Simulation summary

[DFT-PBEsol] Ru2PtGa3, (010) film, about 13 Å thick ({110} on the underlying cubic axes): work function = 4.8 eV